First-principles data

formula; symmetry; method; net spin moment [μ_B/atom]
strontium cerium manganese oxide Sr₂CeMnO₆; P2₁/c; r2SCAN; 0.00